H atom transfer from adsorbed SiH$_3$CH$_2$CHCH$_2$ to the Si-terminated NiSi$_2$(111) surface, leaving SiH$_2$CH$_2$CHCH$_2$* by RPBE//rev-vdW-DF2 -> transition-state energy relative to the adsorbed reactant 1.00 eV, E$_{TS}$ − E(gas-phase reactant) 0.76 eV
reaction hfac* → CHC(CF3)O* + CF3CO* on Rh(211), hfac: hexafluoroacetylacetonate by optB88-vdW//rev-vdW-DF2 (remark: the same calculation in rev-vdW-DF2 missed its lab check) -> transition-state energy relative to the adsorbed reactant 0.82 eV
loss of one H atom from adsorbed Ru(CH$_2$CHCHCH$_2$) to the Ru(10$\bar{1}$1) surface, leaving Ru(CH$_2$CHCHCH)* and H* by rev-vdW-DF2 (remark: this method missed its lab check) -> transition-state energy relative to the adsorbed reactant 0.30 eV
the reaction CH2CH* → CH2C* + H* on Ir(211) by RPBE//rev-vdW-DF2 -> transition-state energy relative to the adsorbed reactant 0.70 eV
loss of one H atom from adsorbed CH$_3$NC to the Mo(110) surface, leaving CH$_2$NC* and H* by RPBE//rev-vdW-DF2 -> transition-state energy relative to the adsorbed reactant 1.06 eV
CH$_3$CH$_2$CH$_3$* → CH$_3$CHCH$_3$* + H* on the Mo/Si-terminated (110) surface of tetragonal MoSi$_2$ by r2SCAN+rVV10//rev-vdW-DF2 (remark: the same calculation in rev-vdW-DF2 missed its lab check) -> transition-state energy relative to the adsorbed reactant 1.07 eV, E$_{TS}$ − E(gas-phase reactant) 0.55 eV
SiCl$_3$F* → SiCl$_3$* + F* on the Si-terminated C54-TiSi$_2$(111) surface by RPBE//rev-vdW-DF2 (remark: DFT didn't follow the whole path; the reactant is unbound in this method, so this means little) -> transition-state energy relative to the adsorbed reactant 1.00 eV
surface reaction MoO$_2$N(ads) → MoO$_2$(ads) + N(ads) on the Mo/N termination of β-Mo$_2$N(001) by rev-vdW-DF2 (remark: this method missed its lab check) -> transition-state energy relative to the adsorbed reactant 0.87 eV
dissociation of adsorbed CHCHCHCHC into adsorbed CHCCHCHC and an adsorbed H atom on Al-terminated γ-TiAl(110) by RPBE//rev-vdW-DF2 (remark: the surface itself rearranges) -> transition-state energy relative to the adsorbed reactant 1.62 eV
the reaction AlH(EtCp)* → Al(EtCp)* + H* on Al-terminated RuAl(100) by optB88-vdW//rev-vdW-DF2 (remark: the same calculation in rev-vdW-DF2 missed its lab check; the top lies below the separated reactants or products) -> transition-state energy relative to the adsorbed reactant 0.54 eV
the reaction CH3CHCHC(CH3)O* → CH3CCHC(CH3)O* + H* on Al/Ir-terminated IrAl(110) by rev-vdW-DF2 (remark: this method missed its lab check) -> transition-state energy relative to the adsorbed reactant 0.82 eV, E$_{TS}$ − E(gas-phase reactant) -1.10 eV
surface reaction CH$_2$CNCH$_2$_ads → CH$_2$NC_ads + CH$_2$_ads on CoSi$_2$(111), Si termination by optB88-vdW//rev-vdW-DF2 (remark: the same calculation in rev-vdW-DF2 missed its lab check) -> transition-state energy relative to the adsorbed reactant 0.63 eV
loss of one H atom from adsorbed CH$_3$NC(CH$_3$)N to the Cu(111) surface, leaving CH$_3$C(N)NCH$_2$* and H* by r2SCAN+rVV10//rev-vdW-DF2 (remark: the same calculation in rev-vdW-DF2 missed its lab check) -> transition-state energy relative to the adsorbed reactant 1.20 eV
the reaction Rh(PF3)4* → Rh(PF3)3* + PF3* on Al/Rh-terminated RhAl(110) by rev-vdW-DF2 (remark: this method missed its lab check; the saddle has no imaginary mode on a rigid slab) -> transition-state energy relative to the adsorbed reactant 0.06 eV
H-loss step CH$_3$CH$_2$CH$_2$* → CH$_3$CH$_2$CH* + H* on the ScSi(010) slab (Sc/Si-terminated, bulk cell edges c < a < b) by optB88-vdW//rev-vdW-DF2 (remark: the same calculation in rev-vdW-DF2 missed its lab check; the program warned about an electronic state) -> transition-state energy relative to the adsorbed reactant 1.69 eV
reaction Al(CH3CH(CH2)CH3)2(dmap)* → Al(CH3CH(CH2)CH3)(dmap)* + CH3CH(CH2)CH3* on Al/Ni-terminated NiAl(110), dmap: 1-dimethylamino-2-propoxide by rev-vdW-DF2 (remark: this method missed its lab check) -> transition-state energy relative to the adsorbed reactant 0.45 eV, E$_{TS}$ − E(gas-phase reactant) -1.38 eV
the reaction CHNH2* → NH2* + CH* on Si-terminated NbSi2(10-12) by rev-vdW-DF2 (remark: this method missed its lab check; the surface itself rearranges) -> transition-state energy relative to the adsorbed reactant 0.95 eV
splitting of the BO adsorbate into boron and oxygen adatoms on the silicon-terminated (011) face of PtSi (unit-cell edges b < a < c) by RPBE//rev-vdW-DF2 -> transition-state energy relative to the adsorbed reactant 2.45 eV